Simulation summary

## silver cadmium indium sulfide AgCd2InS4 (No. 8), pair: Ag Cd
PET-MAD scaled to r2SCAN, in a cluster expansion on structures that the potential relaxed and DFT didn't results
remark: or higher
temperature of complete disorder from a cluster expansion fitted to a machine-learned potential and scaled to DFT: 4000 K

## Pd8CuSb2 (Immm), pair: Cu Pd
PET-MAD scaled to r2SCAN, in a cluster expansion on structures that the potential relaxed and DFT didn't results
remark: or higher
temperature of complete disorder from a cluster expansion fitted to a machine-learned potential and scaled to DFT: 4000 K